alpha-cristobalite SiO₂ (101) surface carrying 4.9 × 10¹⁴ single silanols/cm², band of the bend of OH bonded to Si (the higher in wavenumber of 2 such; one mode per cell) at the reacting site after the step B-O-H* + HfCl4 → B-O-HfCl3* + HCl (earlier: BCl3 binds at O-H and loses Cl as HCl, then H2O replaces the grafted group's Cl with OH, releasing HCl (twice)), computational cell 1.6 nm² in area
functional: DFT-PBEsol
remark: such values missed their lab check in r2SCAN+rVV10; the product may have lower forms
ν̃_harm: 1073 cm-1